When the reaction O-H* + Ti(NEtMe)4 → O-Ti(NEtMe)3* + HNEtMe (first ligand exchange) on SiO2(101) (α-cristobalite, 4.9 single silanols/nm²) (1.63 nm² cell) is calculated with r2SCAN+rVV10 (remark: this method missed its lab check on barriers; a higher saddle may lie on the way; the saddle covers only a later part of the step), the activation energy measured from the first image of the path is 0.19 eV, the energy of the transition state with respect to the infinitely separated reactants is -1.26 eV and the overall barrier for reaction and desorption, taken as the largest uphill energy difference from any earlier to any later state is 0.44 eV. We ran HSE06-D3(BJ)//r2SCAN+rVV10 with a CCSD(T) cluster correction on the etch step Cl2(g) → Cl (on the site's neighbour Si) + Cl (on the site's own Si), with the surface's Si-Si parted (the first reaction of Cl2 near the Si-Si back bond of (*Si)(*SiH)2SiH) on Si(110), with one H on each top Si atom (1.25 nm² cell) (remark: r2SCAN+rVV10 missed its lab check on barriers; another bond may react more easily) and found that its ΔE‡ relative to the adsorbed reactants is 1.06 eV, its ETS (relative to separated reactants) is 0.92 eV, its reverse activation energy is 3.51 eV and its overall energy barrier (largest rise from any state to a later one) is 1.06 eV. When the reaction AlCl2* → AlCl* + Cl* (decomposition of an adsorbed fragment; the group's Cl moves to a surface Ge atom that is bonded to its site, and its Al atom bonds to a surface Ge atom that is two bonds from its site) at neighbouring atoms of two dimers in one row (Ge-AlCl2 and Ge-Cl) on otherwise clean germanium (001)-(2×1) surface (2.56 nm² cell) is calculated with rev-vdW-DF2//r2SCAN+rVV10 (remark: r2SCAN+rVV10 missed its lab check on barriers; a higher saddle may lie on the way; a state with two lone dangling bonds may have a lower, spin-polarized form; the surface rearranged as it relaxed), the energy barrier is 1.38 eV and the reverse activation energy is 0.15 eV. When the ligand transfer F* + SiCl(CH3)3 → Cl* + SiF(CH3)3, which hands Cl to a top Li atom (originally bonded to 5 F) on LiF(100) (1.18 nm² cell) is calculated with r2SCAN+rVV10 (remark: this method missed its lab check on barriers), the intrinsic barrier from the adsorbed state is 1.35 eV, the ETS relative to the separated reactants is 0.98 eV and the backward barrier from the adsorbed product state is 0.53 eV. We ran rev-vdW-DF2//r2SCAN+rVV10 on the etch step *AlCl + HF(g) → *AlCl-F + H (on 1 O) (HF splitting its H-F bond) on chlorinated (0001) face of α-phase Al2O3 with surface densities of 5.1 nm⁻² for terminal Cl and 5.1 nm⁻² for μ-OH (1.37 nm² cell) (remark: not checked against measurements; the saddle may be that of another motion) and found that its ΔE‡ relative to the adsorbed reactants is 0.28 eV, its ETS (relative to separated reactants) is -0.18 eV and its reverse activation energy is 0.23 eV. We ran rev-vdW-DF2//r2SCAN+rVV10 on the etch step H(g) → H (on its neighbour Si), with the surface's Si-Si parted (the first reaction of H• near the Si-Si back bond of (*GeCl)(*Si)2SiCl) on Si0.5Ge0.5(100)-(2×1) with its dimer atoms each bearing one Cl (near the site: one Si atom starts bonded to Si at 2.36, Si at 2.36, Si at 2.39, Ge at 2.41 Å, 1.22 nm² cell) (remark: r2SCAN+rVV10 missed its lab check on barriers; another bond may react more easily; one random arrangement of the alloy; semilocal DFT tends to lower or remove radicals' barriers; the saddle may be that of another motion) and found that its intrinsic barrier from the adsorbed state is 0.02 eV, its ETS relative to the separated reactants is -0.05 eV, its reverse activation energy is 1.08 eV and its overall barrier (largest rise from any state to a later one) is 0.02 eV. When the reaction HCl(g) → Cl* + H* (dissociative adsorption; Cl goes to the In adatom and H to the In rest atom) at an adatom and the nearest rest atom (bare In and bare In) on clean InN(0001)-(2×2) with In adatoms (1.30 nm² cell) is calculated with rev-vdW-DF2//r2SCAN+rVV10 (remark: r2SCAN+rVV10 missed its lab check on barriers; a barrierless path may exist; the path was followed in a higher electronic state; the surface has already gained unpaired spins), the forward reaction barrier from the adsorbed state is 0.12 eV. When the reaction N-H* + B(OiPr)3 → N-B(OiPr)2* + iPrOH (first ligand exchange) on β-Si3N4(0001) with NH2 at 6.0 × 10¹⁴ cm⁻² and NH at 6.0 × 10¹⁴ cm⁻² (1.50 nm² cell) is calculated with HSE06-D3(BJ)//r2SCAN+rVV10 with a ωB97M-V cluster correction (remark: r2SCAN+rVV10 missed its lab check on barriers; a higher saddle may lie on the way), the barrier height ΔE‡ referenced to the adsorbed reactant state is 1.51 eV, the energy of the transition state with respect to the infinitely separated reactants is 0.70 eV, the backward activation energy from the adsorbed product complex is 1.26 eV and the overall barrier for reaction and desorption, taken as the largest uphill energy difference from any earlier to any later state is 1.51 eV. When the reaction Si-N + H2 → Si-H + H-N of one molecule with one Si-N bond in amorphous-phase Hf2Si2O5N2 (at the bond with the lowest transition state found) is calculated with r2SCAN+rVV10 (remark: barely checked against measurements; a learned potential made the glass; probably about 0.2 eV too low, to judge by coupled cluster on molecules; the search is unsure in glasses with a metal; the attacked bond doesn't fully break; a higher saddle may lie on the way), the transition-state energy above the molecule's lowest state beside the bond is 1.27 eV. When the etch step CF3I(g) → CF3 (on 1 O) + I (on 3 In) (CF3I breaking its C-I bond) on In2O3(111) (bixbyite, Ia-3, clean surface) (1.78 nm² cell) is calculated with HSE06-D3(BJ)//r2SCAN+rVV10 (remark: not checked against measurements), the ΔE‡ relative to the adsorbed reactants is 1.56 eV, the ETS (relative to separated reactants) is 0.71 eV, the reverse activation energy is 4.54 eV and the overall energy barrier (largest rise from any state to a later one) is 1.56 eV. When the etch step *OH + *OH → *O + H2O(g) (H2O forming from OH and a neighbouring OH; once the site has reacted with 2 HBr) on adsorbate-free anatase TiO2(101) (1.16 nm² cell) is calculated with r2SCAN+rVV10 (remark: not checked against measurements; the initial surface may have a lower form), the activation energy Ea is 0.84 eV and the backward barrier from the surface-bound products is 0.33 eV. We ran ωB97M-V//r2SCAN+rVV10 on the ligand transfer F* + HCl → Cl* + HF, which hands Cl to a top Sc atom (originally bonded to 6 F) on ScF3(100) (6-fold coordinated site) (1.62 nm² cell) (remark: r2SCAN+rVV10 missed its lab check on barriers; a barrierless path may exist; a higher saddle may lie on the way; a lower path may exist) and found that its intrinsic barrier from the adsorbed state is 0.11 eV, its ETS relative to the separated reactants is -0.30 eV and its backward barrier from the adsorbed product state is 0.75 eV.